NbLuO4 in P2/c, monoclinic by PBEsol → average nearest-neighbor distance at the 6-coordinate Lu site 2.283 Å